Computed values

We ran r2SCAN+SOC on Cu2In in C2/c, no. 15 ((010) biaxial strain, ε_∥ = +2.4%, ε_⊥ = 0) and found that its density of states within about 0.2 eV of the Fermi level is 0.278 states/eV per atom, its energy relative to the unstrained cell is 12.49 meV/atom and its mean in-plane stress, positive in tension is 5.207 GPa.
We ran hybrid DFT (HSE06) on Sc2HfCu in P4/mmm (+1% uniaxial strain along [001], other dimensions held) and found that its density of states within about 0.2 eV of the Fermi level is 0.907 states/eV per atom, its mean Fermi velocity is 3.031 10⁵ m/s, its energy relative to the unstrained cell is 0.954 meV/atom and its uniaxial stress, positive in tension is 1.361 GPa.